DFT results

compound  space group  theory  remark  result
NpRu<sub>2</sub>  Fd-3m, No. 227  r²SCAN  doubtful  density of states N(E) averaged over approximately E<sub>F</sub> ± 0.2 eV 1.127 states/eV per atom; spin polarization P close to the Fermi level 36.17 %; max. atomic spin moment m<sub>s</sub> 3.541 μB
Mg5MnS6  C2/m  GGA-PBEsol  -  magnetic moment 0.4 Bohr magnetons per atom